Simulation summary

[r2SCAN+U] Ni2(SO4)3 [No. 15]: formation enthalpy = -1.26 eV per atom
[r2SCAN] Na6Cd7S10 [No. 8]: dNN(Cd–S) = 2.46 angstrom, dNN(Na–S) = 2.70 angstrom
[r2SCAN+rVV10] AlP3N3HBr4Cl6 [No. 2]: compression modulus = 9 GPa
[r2SCAN+rVV10] PbSe [No. 63]: dNN(Pb–Se) = 2.81 angstrom